According to r2SCAN+U, monoclinic BeFeF5 (C2/c) has a maximum local moment m_max of 4.11 μB, a volume magnetization μ0M of 0.00 T and an energy of the lowest non-ferromagnetic order relative to the ferromagnetic state of -44.4 meV per magnetic atom. At the r2SCAN level, tetragonal Sc4Ru7SiAs5 (P4/nmm) shows a mass density of 8.12 g/cm^3, a formation energy ΔEcp relative to the most competing phases of 29 meV per atom, an atomisation energy per atom of 5.52 eV atom⁻¹ and a density of states at the Fermi level of 0.34 per eV per atom. At the r2SCAN level, tetragonal CaCrF4 (I4/mcm) shows a volume of 12.9 Å³/atom. At the HSE06 level, orthorhombic RbAuTe (Pmma) shows a theoretical smallest direct gap of 1.53 eV. According to r2SCAN, hexagonal Ni2P (P-62m) has an elastic shear modulus of 43 GPa and a Young's modulus of elasticity of 119 GPa. According to r2SCAN+rVV10, rhombohedral Al(SeO3)Cl·6H2O (R3) has a mass density of 2.40 g/cm^3 and an atomisation energy per atom of 3.82 eV atom⁻¹. At the r2SCAN level, trigonal SrSi3N4 (P31c) shows a mass density of 3.81 g/cm^3 and an atomisation energy per atom of 5.51 eV atom⁻¹. At the r2SCAN level, tetragonal KUOsO6 (P4/nmm) shows a maximum local moment m_max of 1.12 μB, a volume magnetization μ0M of 0.00 T and an energy of the lowest non-ferromagnetic order relative to the ferromagnetic state of -109.6 meV per magnetic atom. At the PBE level, Zn3FeTe4 (P-43m) shows a volume of 29.1 Å³/atom. According to r2SCAN+rVV10, Li3AgTe2 (Pn-3m) has a heat of formation of -0.89 eV atom⁻¹. According to r2SCAN, SiO2 (P6222) has a magnetic moment of 0.00 μB/atom. According to r2SCAN, monoclinic ordered Fe2As0.5P0.5 (Pm) has a magnetic moment of 0.00 μB/atom.